Computed values

Task: estimate the hybrid DFT (HSE06) result for Zn₂AuTa₃ (space group P4/mmm).
Answer: elastic stiffness c33 241.2 GPa, elastic stiffness c44 130.3 GPa, ν_VRH 0.297, polycrystalline longitudinal elastic wave velocity v_l 4.384 km s⁻¹, v_t (polycrystal) 2.355 km s⁻¹ and Debye temperature from elastic constants 308.2 K

Task: estimate the rVV10 result for ReMo3S4Se2Te2 (space group P3m1).
Answer: elastic stiffness c33 55.77 GPa, elastic stiffness c44 14.10 GPa and ν_VRH 0.280

Q: What does DFT (r2SCAN) give for InCuY (space group P6₃/mmc)?
A: The elastic stiffness c33 is 93.02 GPa, the elastic stiffness c44 is 48.73 GPa, the unscreened plasma energy averaged over polarisation directions is 5.025 eV, the ω_p (basal plane) is 4.043 eV, the Drude plasma energy ħω_p along the c axis is 6.562 eV and the ρ_0λ averaged over transport directions is 12.94 10⁻¹⁶ Ω m².

Task: estimate the DFT (r2SCAN) result for Ge₄CuSSe₄ (space group R3m) (remark: doubtful: it relaxed to a cell whose proportions differ from the given one's by over 8%).
Answer: elastic stiffness c33 18.17 GPa, elastic stiffness c44 5.82 GPa, ν_VRH 0.320, polycrystalline longitudinal elastic wave velocity v_l 3.012 km s⁻¹, v_t (polycrystal) 1.550 km s⁻¹ and Debye temperature from elastic constants 181.6 K

Task: estimate the DFT (PBEsol) result for NaScIn2Cl6 (space group R3).
Answer: elastic stiffness c33 16.24 GPa, elastic stiffness c44 8.88 GPa, ν_VRH 0.351, polycrystalline longitudinal elastic wave velocity v_l 2.860 km s⁻¹, v_t (polycrystal) 1.370 km s⁻¹ and Debye temperature from elastic constants 153.4 K

Q: What does HISS give for GaTiSc₂C (space group P4/mmm)?
A: The elastic stiffness c33 is 332.0 GPa, the elastic stiffness c44 is 108.2 GPa, the ν_VRH is 0.170, the polycrystalline longitudinal elastic wave velocity v_l is 7.929 km s⁻¹, the v_t (polycrystal) is 5.002 km s⁻¹ and the Debye temperature from elastic constants is 646.6 K.

Q: What does DFT (PBEsol) give for ScY2AlN4 (space group R-3m)?
A: The elastic stiffness c33 is 396.9 GPa, the elastic stiffness c44 is 119.9 GPa, the ν_VRH is 0.250, the polycrystalline longitudinal elastic wave velocity v_l is 8.094 km s⁻¹, the v_t (polycrystal) is 4.672 km s⁻¹ and the Debye temperature from elastic constants is 674.4 K.

Q: What does HSE06+D3(BJ) give for Mo₃TiS₆Te₂ (space group P3m1)?
A: The elastic stiffness c33 is 81.55 GPa, the elastic stiffness c44 is 20.46 GPa and the ν_VRH is 0.228.